First-principles data

| compound | space group | system | theory | density of states within about 0.2 eV of the Fermi energy [states/eV per atom] |
|---|---|---|---|---|
| Au2In2Sb | P3m1, no. 156 | at 3 GPa | HSE | 0.319 |